According to DFT-HSE06, Sn_In (site 2 of 3) in PtIn5 [Fmmm] (substituted fraction x = 1/20) has a near-Fermi-level density of states (DOS, window half-width ≈ 0.4 eV) of 0.229 states/eV per atom.
At the r²SCAN+rVV10 level, Ti_Sc (next to 4 Ni, 1 Pd and 3 Zn) in Sc4PdNi2Zn [R-3m] (substituted fraction x = 1/16) (remark: doubtful: it includes the strain energy of another functional's geometry) shows a substitution energy E_sub of 0.4 eV.
According to DFT (LDA), neutral V_Cs in CsAuTe2Se [C2/c] (40-atom cell, chemical potentials of the pure elements) (remark: doubtful: it includes the strain energy of another functional's geometry) has a formation energy of 3.2 eV.
At the DFT-HSE06 level, a neutral F interstitial in CdZrF6 [Fm-3m] (32-atom cell) shows a net spin magnetic moment per cell of 1 μ_B and a max. atomic spin moment m_s of 0.841 μ_B.
According to HISS, VCr5 [Cmmm] has a near-Fermi-level density of states (DOS, window half-width ≈ 0.4 eV) of 0.397 states/eV per atom.
At the DFT-HSE06 level, Co_Pt in CaPtGa6 [P4/mmm] (substituted fraction x = 1/4) shows a near-Fermi-level density of states (DOS, window half-width ≈ 0.4 eV) of 0.250 states/eV per atom.
According to r²SCAN+SOC, the (10-10) surface of Pd6Ge2Sb [P-62m] (18.5 Å film) has a near-Fermi-level density of states (DOS, window half-width ≈ 0.2 eV) of 0.213 states/eV per atom.
At the DFT-r2SCAN level, neutral Ti_Cr in Ti4CrCN4 [R-3m] (40-atom cell, chemical potentials of the pure elements) shows a formation energy of -2.1 eV.
According to DFT-PBEsol, neutral V_Pt (next to 8 Al, 5 Pt and 1 Ru) in RuRhPt2Al4 [P4mm] (32-atom cell, chemical potentials of the pure elements) has a formation energy of 1.8 eV.
According to HSE12+SOC, In3Al2NP4(010) [Cm] (7.8 Å thin film) has a computed energy gap of 2.5 eV.
According to revM06, CuGaBr4 [C2] has an optical transition energy (median) of 11.10 eV.
According to DFT-r2SCAN, Zr_La in KLaTi2O6 [Imm2] (substituted fraction x = 1/4) has a lattice parameter a of 5.539 angstrom, a unit cell dimension b of 7.754 angstrom, a cell parameter along the c axis of 5.504 angstrom, an average bond length at the dopant site (12 nearest neighbors) of 2.675 angstrom and a ΔV/V (per-atom volumes) of -0.705 %.